| Formula | Symmetry | Case | Functional | Remark | Result | measured |
|---|---|---|---|---|---|---|
| tetragonal CeScNi₂Bi₂ | P4̄m2 | at the lattice parameters of LaCeNi₂Bi₂ | DFT (PBEsol) | - | mean nearest-neighbour (NN) spacing 2.831 Å; mean Sc-site bond distance (CN = 4) 2.809 Å | - |
| Sc2CoAs | Amm2 | - | mBEEF | doubtful: it includes the strain energy of another functional's geometry | E_f -0.83 eV/atom | - |
| tetragonal GePb₄C₄Sn | I4̄ | - | DFT (PBEsol) | - | K_0 84 GPa | - |
| Ga4AlB3Sb8 | Pmm2 | - | PET-OMat-S (machine-learned potential) | - | lowest optical phonon frequency at Γ (imaginary shown as negative) 38.26 cm⁻¹ | - |
| Be8CoIrAl2 | P-4m2 | - | DFT (r2SCAN) | - | lattice parameter a 4.260 Å; c 12.04 Å; mass per unit volume 5.736 g/cm^3; mean nearest-neighbour (NN) spacing 2.231 Å; shortest Al–neighbor distance in the first coordination shell 2.456 Å; maximum first-shell Al–neighbour separation r_max 2.638 Å | - |
| Cs2CdGeTe4 | I-42m | - | hybrid DFT (HSE06) | - | computed band gap E_g 1.64 eV | - |
| tetragonal Fe₂Pt₂PdNi | P4mm | - | PBEsol+SOC | - | magnetic moment per atom 1.22 Bohr magnetons per atom | - |
| trigonal Fe₂N | P3̄m1 | - | PET-OMat-S (machine-learned potential) | - | E_f 0.03 eV/atom | Fe2N (ζ orthorhombic, Pbcn): formation enthalpy -0.013 eV/atom |
| alpha-KrF₂ | I4/mmm | at a pressure of 2 GPa | r²SCAN+D3(BJ) | doubtful | hole effective mass m_h* harmonically averaged over directions 2.568 mₑ | - |
| triclinic C₈H₁₀N₁₄O₄ | P1̄ | ε_biax = +2% in the (001) plane | PBEsol0 | - | computed E_g^dir 4.157 eV | - |
| orthorhombic Ni₂Si | Pnma | ε_biax = -0.75% in the (100) plane | hybrid DFT (HSE06) | - | N(E) within ~0.4 eV of E_F 0.256 states/eV per atom; total energy per atom referenced to zero strain 0.955 meV per atom; mean in-plane stress (negative in compression) -2.107 GPa | - |
| Cr10FeCo | I4/mmm | - | DFT (PBEsol) | - | E_f 0.08 eV/atom | - |
| trigonal InAlB₂P₄ | P3m1 | ε_biax = -4.5% in the (0001) plane | DFT (r2SCAN) | - | lattice strain perpendicular to the (0001) planes 1.736 % | - |
| monoclinic Ge₂MnSe₄ | C2/m | 120° spin spiral | rev-vdW-DF2 | doubtful | energy relative to the ferromagnetically initialized state 17.18 meV per Mn atom | - |
| tetragonal GaBN₂ | P4̄m2 | - | DFT (PBEsol) | - | hole effective mass m_h* harmonically averaged over directions 0.539 mₑ; G_H 179.4 GPa; E_Hill 439.0 GPa; second-order elastic constant C11 529.8 GPa; second-order elastic constant C12 60.92 GPa | - |
| orthorhombic Ca₈Bi₃PO₂ | Amm2 | - | MACE-MPA-0 (machine-learned potential) | - | E_f -1.58 eV/atom | - |
| rhombohedral ScCuOSe | R3̄m | at the lattice parameters of ScCuOS | hybrid DFT (HSE06) | - | computed band gap E_g 1.92 eV | - |
| γ-MnS | P6₃mc | - | DFT (PBEsol) | not the ground state | magnetic moment per atom 2.45 Bohr magnetons per atom | - |
| trigonal Pb₃Mg₃SSe₅ | P3m1 | under +1.5% shear between [0001] and [11̄00] | revPBE0 | - | computed band gap E_g 1.58 eV | - |
| tetragonal FeCo₂Sn | P4/mmm | +1.6% biaxial (001) strain at constant perpendicular cell length | MACE-MPA-0 (machine-learned potential) | - | total energy per atom referenced to zero strain 7.698 meV per atom; mean in-plane stress (negative in compression) 5.541 GPa | - |
| SrYGa8 | C2/m | - | MACE-MPA-0 (machine-learned potential) | doubtful: it relaxed to a cell whose proportions differ from the given one's by over 8% | V/N 20.4 Å³ per atom | - |
| rhombohedral Hg₃ZnSTe₃ | R3m | - | SG4 | - | E_f -0.15 eV/atom | - |
| Sr3Ga2O6 | R-3c | - | HSEsol | - | computed band gap E_g 3.94 eV | - |
| monoclinic BaPd₂S₄ | P2₁/m | ε_biax = -1.6% in the (001) plane | DFT (PBEsol) | - | V/N 21.2 Å³ per atom | - |
| trigonal Ca₂CdO₃ | P3̄m1 | - | hybrid DFT (HSE06) | - | computed E_g^dir 4.146 eV | - |
| triclinic C₁₂H₁₈Cd₂Cl₄N₆S₂ | P1̄ | - | r²SCAN+D3(BJ) | - | electron effective mass m* 2.64 mₑ | - |
| tetragonal BeCu₂HfTe₄ | I4̄ | - | PET-MAD-S 1.6 (machine-learned potential) | - | lowest optical phonon frequency at Γ (imaginary shown as negative) 43.43 cm⁻¹ | - |
| rhombohedral NaYIn₂Cl₆ | R3 | - | DFT (PBEsol) | doubtful | hole effective mass m_h* harmonically averaged over directions 3.802 mₑ | - |
| trigonal BAl₂Sb₂As | P3m1 | - | SevenNet-0 (machine-learned potential) | without LO-TO splitting | maximum zone-center phonon frequency (no LO-TO splitting) 540 cm⁻¹ | - |
| trigonal HfTi₄Te₁₀ | P3̄m1 | - | r²SCAN+D3(BJ) | - | V/N 27.7 Å³ per atom | - |
| ZrTiSi3 | Cmmm | - | r²SCAN+rVV10 | doubtful: it includes the strain energy of another functional's geometry | E_f -0.37 eV/atom | - |
| Pb2HfSnO6 | Fm-3m | - | MS1 | doubtful: it includes the strain energy of another functional's geometry | E_f -2.01 eV/atom | - |